First-principles data

crystal & symmetry & system & method & remark & activation energy of diffusion at a fixed vacancy concentration [eV] \\
\hline
cubic NiAl & Pm$\bar{3}$m, #221 & vacancy-mediated tin diffusion, starting from Sn on Ni's site and a vacancy of Ni, whose lowest pair has Sn moved to Al's site & PBEsol on r2SCAN geometries & the same calculation in r2SCAN missed its lab check; an upper bound & 1.92 \\
Nb4N3 & I4/mmm & Si migration by the vacancy mechanism, on Nb's site, paired with a vacancy of Nb & PBEsol on r2SCAN geometries & the same calculation in r2SCAN missed its lab check & 3.38 \\
cubic IrAl & Pm$\bar{3}$m, #221 & vacancy-mediated germanium diffusion, on Al's site, paired with a vacancy of Al & RPBE on r2SCAN geometries & the same calculation in r2SCAN missed its lab check; an upper bound & 1.86 \\
tetragonal TiTaN$_{2}$ & I4$_{1}$/amd, #141 & diffusion of nitrogen-site tin via nitrogen vacancies, an ordered alloy & optB86b-vdW on r2SCAN geometries & the same calculation in r2SCAN missed its lab check & 1.52 \\